Simulation summary

Ru3Ir2Co (P-3m1)
functional: PET-OMat-S (machine-learned potential)
lowest zone-center optical phonon frequency (negative if imaginary): 70.64 cm-1